Ba2HgI6 (#14) was studied in HSE06, where its theoretical band gap equals 2.61 eV.
Within r2SCAN, the (010) facet of Sc5Te2 (#63) (remark: on the second side of (010), next to Sc) is found to have a r2SCAN E_act for NH3_ads dissociation of 0.97 eV, an energy barrier for dissociating gaseous NH3 on the surface (r²SCAN) of 0.04 eV, a r²SCAN co-adsorption energy of adjacent NH3 fragments of -2.05 eV and a NH3 dissociation TS energy (r2SCAN) of 0.044 eV.